{"formula": "orthorhombic Tm3S4", "sg": "Pmmm, No. 47", "xc": "r2SCAN+rVV10", "1064 nm reflectivity contrast between light polarizations [points]": 37}